* α-cristobalite SiO2(101) surface with a single-silanol density of 4.9 nm⁻², reaction O-V(NMe2)3* → O-V(NMe2)(NMeCH2)* + HNMe2 (hydrogen transfer between ligands; following O-H* + V(NMe2)4 → O-V(NMe2)3* + HNMe2; the grafted V is bonded to one O of the surface), slab model with a 1.63 nm² lateral cell: ωB97M-V//r2SCAN+rVV10 (remark: not checked against measurements; the reference surface isn't in its lowest form) activation barrier (from the start of the path) 1.80 eV, reverse barrier (from the adsorbed products) 1.28 eV, overall barrier (largest rise from any state to a later one, desorption included) 1.80 eV